Computed values

r2SCAN meta-GGA run on Ba4ZrO6 (space group R-3c), (01-12) surface, ending in half a plane of Ba over O finished: averaged surface energy E_surf = 0.80 J/m2, mean tensile surface stress averaged over in-plane directions = 0.8 N/m